When the band of the bend of CH bonded to two C and Hf (mixed with the C-C stretch of CH bonded to two C and Hf; the 4th highest in wavenumber of 6 such; 4 modes per cell) at the reacting site after the step O-H* + HfCp2Cl2 → O-Hf(C5H5)2Cl* + HCl on Q³ α-cristobalite SiO<sub>2</sub>(101) surface (4.9 SiOH nm⁻²) (1.6 nm² cell) is calculated with r2SCAN+rVV10 (remark: such values missed their lab check in r2SCAN+rVV10; the product may have lower forms), the harmonic frequency ω of the band's lowest-frequency mode is 1029 cm^-1, the highest harmonic normal-mode frequency within the band is 1044 cm^-1, the band position in the harmonic approximation with the electric vector perpendicular to the surface is 1042 cm^-1 and the harmonic wavenumber for an electric field parallel to the surface is 1035 cm^-1.